Calculated properties

formula  case  functional  remark  ω_max of the defect (harmonic, host fixed) [cm^-1]  Bader charge on that N atom [e]
N on O's site in amorphous InGaZnO4  charge -1, as a nitride ion, with N bonded to Zn at 1.87 Å, In at 2.05 Å, In at 2.11 Å, In at 2.17 Å  DFT (r2SCAN)  a learned potential made the glass  760  -1.52